Calculated properties

HSE06 on r2SCAN geometries predicts that a Ga atom (bonded to 4 O; 3.70 Å from the defect) at an O vacancy (charge +2; the missing O was bonded to 1 In and 2 Ga; nearest metals Ga at 2.1 Å, In at 2.3 Å, Ga at 3.1 Å, Ga at 3.5 Å and In at 3.6 Å) in amorphous oxide of In and Ga in the atomic ratio 1:5 (remark: such values missed their lab check; a learned potential made the glass) has a ⁷¹Ga NMR quadrupolar coupling parameter C_Q of 31.4 MHz.
rev-vdW-DF2 predicts that cyclo[CH2CHCHCHCHCH] adsorbed on Ru/Si-terminated CsCl-type RuSi(110) precovered with 14.4 Si per nm² (0.97 nm² cell) has a total net Bader charge summed over the adsorbate atoms of -1.76 e, a ΔΦ_ads of -0.39 eV and a highest harmonic wavenumber of the adsorbate of 3063 cm-1.
r2SCAN+rVV10 gives CO on hydroxylated m-ZrO₂ (-111) with 2.3 on-top OH, 2.3 bridging OH and 2.3 co-adsorbed H₂O molecules per nm² (0.75 intact molecules per nm²) a surface deformation energy of 0.05 eV, a molecular deformation energy on adsorption of 0.00 eV, an adsorbate-slab interaction energy, excluding deformation energies of -0.54 eV, an Ec^nl contribution to E_ads of -0.14 eV, a change in zero-point energy upon adsorption of 0.05 eV and a highest harmonic vibrational frequency of the adsorbate of 2212 cm-1.
DD-PBE0 on HSE06 geometries gives substitutional Mo on the Si site (MoSi) in 4H-silicon carbide (4H polytype, charge +1, spin 1/2, on the quasi-cubic site of Si, about Cs symmetry, nucleus: Si with 4 C at 1.88 to 1.90 Å, 3.18 Å from the atom with the most spin, mean of 6 alike) a Voronoi atomic spin population ρ of 0.015 electrons.
RPBE predicts that Pd diffusion along the Σ5(310)[001] STGB in fcc Rh (remark: the same calculation in r2SCAN missed its lab check) has a relative stability of substitutional Pd (energy above the lowest-energy Pd state there) of 0.00 eV, an energy of the Pd_Rh–V_Rh pair relative to the most stable Pd state there of 1.16 eV and an energy of interstitial or interstitialcy Pd above the most favourable Pd configuration there of 0.98 eV.
PBEsol with a finer k-mesh on r2SCAN+rVV10 geometries predicts that a shorted capacitor of polar (Pca21) Hf0.5Zr0.5O2 (001) between Ti-ended TiN(111) electrodes (8 cation planes thick, ordered alloy, rock-salt TiN strained to fit the film, abrupt single-domain model, polarization counted from cubic fluorite, with Ru in place of the metal of the electrode's first plane at its top interface) (remark: not checked against measurements) has an areal energy difference ΔE/A (polarised up minus polarised down) of -1.18 J m-2.
HSE06-D3(BJ)//r2SCAN+rVV10 gives a neutral Al atom on Si's site in clean Si(001)-2×1 at an in-plane strain of −1.5% (slab model with a 2.29 nm² lateral cell) (remark: r2SCAN+rVV10 missed its lab check; includes a rearrangement of the surface; its electronic state is in doubt; may include the trapping of the dopant's carrier) a segregation energy from the ninth to the second atomic layer, negative if favourable of -0.86 eV, a segregation energy from layer 9 to layer 3 (beneath a dimer row), negative if favorable of -0.91 eV and an energy of the atom in the fourth layer under a dimer row relative to the ninth layer of -0.35 eV.
HSE06 predicts that substitutional S on the O site (SO) in HZO (Pc) (polar orthorhombic phase, Hf and Zr in alternate (001) planes, charge +1, spin 1/2, on the O site with 2 Hf and 1 Zr at a mean 2.11 Å, about C1 symmetry, nucleus: Hf with 6 O at 2.03 to 2.25 Å and 1 S at 2.37 Å, 2.37 Å from the atom with the most spin) (remark: this charge is never the stable one; the isotropic part lacks core polarization) has a smallest-magnitude principal value of the ¹⁷⁷Hf hyperfine tensor of -13.3 MHz, a ¹⁷⁷Hf A-tensor eigenvalue of intermediate magnitude of -13.6 MHz and a ¹⁷⁷Hf HFC principal value Aii (greatest in magnitude) of -15.6 MHz.
RPBE//r2SCAN+rVV10 predicts that the reaction In(SCH3)* + CH3SH(g) → In(SCH3)2* + H* (on O) at a top In atom (originally bonded to 5 O) on clean In₂O₃(111), bixbyite (D5_3) structure (periodic surface cell, 1.78 nm² in area) (remark: not checked against measurements; a state may be metastable) has a ligand uptake energy (negative = exothermic) of 0.09 eV.
r2SCAN with HSE06 band edges predicts that an interstitial Fe atom (Feᵢ) in ferroelectric lithium tantalate (remark: a lower state may be missing; less sure for a partly filled d or f shell; a charge may not be stable; an unsure finite-size correction; the carriers may be the host's own; the host's gap is unsure; the guest may have taken a host atom's site) has a (+5/+6) level relative to the valence band maximum of 0.16 eV and a (+5/+6) level's depth below the conduction band minimum of 5.28 eV.
PBEsol on HSE06 geometries predicts that the Si–Hf complex (SiGe–HfGe) in alpha-quartz germanium dioxide (charge +1, spin 1/2, about C1 symmetry, nucleus: Hf with 4 O at 1.90 to 2.10 Å, part of the defect, 2.1 Å from the atom with the most spin) (remark: HSE06, which gave the structure, may spread the hole too far; the isotropic part lacks core polarization) has a ¹⁷⁷Hf isotropic hyperfine parameter a_iso of -17.7 MHz and a ¹⁷⁷Hf anisotropic hyperfine parameter b (A∥ = a + 2b) of 0.48 MHz.
LAK with a full core hole on r2SCAN geometries gives an O atom (neighbours Ga at 1.83 Å (which has 4 O), Zn at 2.03 Å (4 O), Zn at 2.03 Å (4 O), Zn at 2.11 Å (5 O)) in amorphous Ga-Zn oxide (Ga:Zn = 1:2) (defect-free, quenched sample 3, 1 eV broadening, energy scale calibrated to ZnO's measured peak) (remark: such values missed their lab check; a learned potential made the glass) an onset energy of the oxygen K-edge NEXAFS spectrum at the 0.25 Mb level of 532.18 eV, an E_centroid (O K-edge XAS, 528–548 eV) of 538.53 eV, an O K-edge XAS peak position (1st of 2 peaks) of 535.4 eV and an O K-edge NEXAFS peak energy (2nd peak out of 2) of 543.9 eV.
HSE06 predicts that substitutional Sr on the Al site (SrAl) in Al₈SbAs₇ (F-43m) (ordered alloy, 16e, As×4 at 2.48 Å on average) (remark: may be too deep; not checked against measurements) has a (-1/0) level relative to the valence band maximum of 0.36 eV and a (-1/0) level's depth below the conduction band minimum of 1.31 eV.
G0W0@ωB97X-D3(BJ)//ωB97X-D3(BJ) gives gaseous GeCl4(NHMe2) (name: tetrachloro(dimethylamine)germanium) a binding energy of occupied level 13, counted from the highest, with levels of like energy grouped of 18.3 eV.
r2SCAN ΔSCF on r2SCAN+rVV10 geometries predicts that a Mo atom (bonded to 5 Cl, and to O of the surface) of intact adsorbed MoCl5 on α-cristobalite SiO2(101) with 4.9 single silanols per nm² (coverage 0.61 per nm²) (remark: not checked against measurements; about the mean of a spin-split line; less sure for a transition metal in a compound) has a Mo 3d5/2 XPS binding-energy shift relative to Mo bonded to 6 C in gas-phase molybdenum hexacarbonyl of 3.41 eV, an initial-state part of the Mo 3d5/2 shift (relative to Mo bonded to 6 C in gaseous hexacarbonylmolybdenum) of 4.17 eV and a final-state (screening) part of the Mo 3d5/2 shift (relative to Mo bonded to 6 C in gaseous hexacarbonylmolybdenum) of -0.76 eV.
HSE06 gives an extra oxygen atom in an interstitial position near the SiO₂/SiC(1-100) boundary (4H polytype) (0.1 Å inside a-SiO₂ from interface 2, Si coordination number 3 (q = +2) and 2 (q = -2)) (remark: one site in one model; one charge is only metastable; its rebonding leaves an atom further out short of a bond; this method missed its lab check; includes rebonding) a vertical -1 → 0 trap level referenced to the VBM of 4H-SiC of 0.63 eV, a relaxation energy after the vertical transition from charge -1 to 0 of 2.79 eV and a ΔQ (0/-1) of 12.5 amu^½ Å.
r2SCAN ΔSCF on r2SCAN+rVV10 geometries predicts that a C atom (in CH3O3S, which has no bond to the surface; bonded to 3 H and S) of reacted MeSO3H (split into CH3O3S (with no bond to the surface) and H (on N)) on NH-terminated TiN(111) (1 ML of NH on the sites of the next N layer) (adsorbate coverage of 1.08 per nm²) (remark: its lab check passed, but had no case like this; an idealized termination; other products may be lower; the hole is probably overscreened in this small cell; a charge-transfer final state, so the main line may lie higher) has a binding energy of the C 1s photoemission line (zero at the Fermi level, calibrated using one measured line) of 286.25 eV.
rev-vdW-DF2 gives an ordered monolayer of the phosphonic acid C4H11O3P (R-PO(OH)2 → RPO3H* + H*, R = butyl, H* on a surface anion) on bare α-Al2O3(1-102) (4.11 molecules per nm², 1 per cell) a number of gauche defects in the chains of 0 per cell, a mean count of surface attachment bonds of 2 per molecule and an average O(molecule)–Al(surface) bond distance of 1.85 angstrom.
LAK on r2SCAN geometries predicts that an O atom (bonded to 1 In and 2 Ga; to 2 In and 2 Ga without the defect; 2.29 Å from the defect) at interstitial H (charge -1; as a hydroxyl; nearest metals In at 2.4 Å, Ga at 2.5 Å, In at 2.8 Å, In at 2.8 Å and In at 3.2 Å) in amorphous mixed oxide of indium, gallium and zinc in the atomic proportions 2:1:1 (remark: such values missed their lab check; a learned potential made the glass; it may ionize in a larger cell; metals trap two of the electrons, and in HSE06 such forms are almost never as stable as charge +1; includes a lasting rearrangement of the glass; the sign means little, as η is near 1) has an electric quadrupole coupling constant C_Q of the O-17 nucleus of -3.31 MHz.
PBEsol ΔSCF on r2SCAN+rVV10 geometries predicts that a C atom (in C11H18OTi; bonded to 3 H and O) of the adsorbed product of the step O-H* + O-Ti(C5Me5)(OMe)2* → (O)2Ti(C5Me5)(OMe)* + MeOH (earlier: Ti(C5Me5)(OMe)3 binds at O-H and loses OMe as MeOH) on OH-terminated anatase TiO₂(001) (4.7 terminal OH nm⁻²) (adsorbate coverage of 0.78 per nm²) (remark: its lab check passed, but had no case like this; the real surface's full reconstruction is left out; the product may have lower forms) has a C 1s binding energy (referenced to the vacuum level of the adsorbate-free surface, calibrated to one measured line) of 291.71 eV.
r²SCAN gives B diffusion along the symmetric tilt grain boundary of hcp Ru with boundary plane (10-12) and tilt axis [1-210] (remark: this method missed its lab check) a Q along [1-210] (formation + migration) of 0.86 eV, a Q along [10-1-1] (formation + migration) of 2.50 eV, an activation energy in the easiest direction minus the bulk value of -0.89 eV and an activation energy of the triple product sδD_gb minus that of bulk diffusion (easiest direction) of -1.85 eV.
DLPNO-CCSD(T)/CBS//B3LYP-D4 plus ωB97M-V/SMD solvation gives the oxidative attack of H₂O₂ on the Si–Si bond of SiH₂(SiH₃)–SiH₃ (a cluster representing silicon) in water (pathway other than the lowest located, oxidation via two or more elementary steps, 4 additional waters treated explicitly, 1 molar etchant) (remark: this method missed its lab check; a structure keeps a stray imaginary mode) a Gibbs free energy barrier at 25 °C (largest rise from the reactants or any preceding minimum) of 131.3 kJ/mol.
PBEsol on r2SCAN geometries predicts that Sc on Si's site in MoSi2 (I4/mmm) (rich limits set by the pure elements or spontaneous vacancies, ignoring other compounds) (remark: not checked against measurements; may not be converged with the cell's size) has a heat of solution of bulk scandium at the Mo-rich limit of 0.42 eV and a heat of solution of bulk scandium at the Si-rich limit of 1.32 eV.
HSE06 gives F on O's site next to N on O's site in rhombohedral LaAlO3 (R-3c) (in its lowest form at each charge) (remark: rough, as the host's stress is far from linear; the supercell may bias an open shell's anisotropy; not checked against measurements) a lowest principal value of the defect elastic dipole, q = +1, Fermi energy at the valence-band maximum (expansion positive) of 1.5 eV, an intermediate principal value of the elastic dipole tensor (positive = expansive) for charge state +1, Fermi level at the VBM of 5.6 eV and a maximum eigenvalue of the elastic dipole tensor Pij for q = +1 and EF = E_VBM (positive = expansive) of 6.5 eV.
rev-vdW-DF2 gives an ordered monolayer of the alkyne C10H18 (R-C≡CH → RCC* + ½ H2, R = octyl) on bare Al(111) substrate (molecules packed at 4.15 per nm², 2 to a cell) (remark: this kind of calculation missed its lab check; such tilts were far too large) an average angle between the molecular tails and the surface normal of 47 deg.
harmonic transition-state theory on optB88-vdW//rev-vdW-DF2 gives the Co(CO)₃(NO)* → Co(CO)₃* + NO* step on a mixed Al/Co-terminated CoAl(110) slab carrying 4.4 co-adsorbed CO per nm² (slab area 0.91 × 10⁻¹⁴ cm² per cell) (remark: the same calculation in rev-vdW-DF2 missed its lab check on clean surfaces' barriers; the saddle has no imaginary mode on a rigid slab; may be too fast, as any rise to the separated fragments isn't counted) a log10(k1/s⁻¹), forward step, T = 200 °C of 9.9, a log10(k1/s⁻¹), forward step, T = 300 °C of 10.5, a log10(k1/s⁻¹), forward step, T = 400 °C of 10.8 and a log10 of the reactive sticking coefficient at 300 °C, neglecting site blocking by the layer of 0.0.
r2SCAN+rVV10 predicts that the reaction H* + H* → H2(g) (recombinative desorption) at two top atoms that face each other across a trough (Al-H and As-H) on otherwise clean AlAs(110) (1.36 nm² cell) (remark: its k-points omit Γ, so the gap may be too wide) has a highest occupied orbital energy E_HOMO of the unreacted slab (vacuum level at zero) of -5.69 eV, a position of the initial slab's lowest empty electronic state relative to E_vac of -3.93 eV and a vacuum-referenced highest occupied level of the reacted slab once any volatile product has desorbed of -5.81 eV.
r²SCAN gives the recoil ejection of SiI from the surface of (100) face of silicon, 2×1 reconstructed and covered with one hydrogen per dimer atom, after 1.7 hydrogen atoms per square nanometer are swapped for iodine (1.18 nm² cell, 0 K, initial velocity along the outward normal given to the whole SiI unit, which is anchored by 3 Si-Si bonds and whose Si sits 2.28 Å below the top atom) (remark: Bader's method divides the host's own bonds unreliably) an initial Bader charge of the Si recoil atom of 0.34 e and an avg. Bader charge (bonded Si neighbors, pre-kick) of 0.25 e.
PW6B95-D3(BJ)//ωB97X-D3(BJ) gives the ligand redistribution between SiH₂Cl₂ and SiH₄ in the gas phase, giving 2 SiH₃Cl (remark: not checked against measurements) an enthalpy change from reactants to products at 298 K of 7.6 kJ/mol.
transition-state theory on r2SCAN+rVV10 gives the reaction N-H* + InCl3 → N-InCl2* + HCl (first ligand exchange) on β-Si₃N₄(0001) surface with 6.0 NH₂/nm² and 6.0 NH/nm² (simulation box cross-sectional area: 1.50 nm2) (remark: this method missed its lab check on barriers; the products lie above the transition state) a base-10 log of the elementary-step rate constant, in s⁻¹, from the adsorbed initial state at 100 °C of 2.5, a base-10 log of the elementary-step rate constant, in s⁻¹, from the adsorbed initial state at 200 °C of 4.5, a base-10 log of the elementary-step rate constant, in s⁻¹, from the adsorbed initial state at 300 °C of 5.8 and a base-10 log of the elementary-step rate constant, in s⁻¹, from the adsorbed initial state at 400 °C of 6.7.
r2SCAN+rVV10 gives a short-circuited CoAl(110)/wurtzite Ga₀.₆₇Sc₀.₃₃N(0001)/CoAl(110) capacitor (8 cation layers thick, ordered alloy with zigzag minority-cation chains, CsCl-type CoAl strained to match the film, abrupt interfaces, single domain) (remark: not checked against measurements) a mean out-of-plane polar cation–anion displacement δz in the bulk crystal of 0.58 angstrom.
PBEsol gives Ti on Zr's site in a stack of orthorhombic Hf0.5Zr0.5O2 between TiN(111) electrodes with 5.6 more O per nm² (3.0 Å from the electrode's outer plane at interface 2, at a site bonded to 6 O, 6.3×10¹³ per cm²) (remark: one site in one model; not checked against measurements) an E_f(EF = EF,electrode) relative to hcp Ti and hcp Zr of 1.20 eV.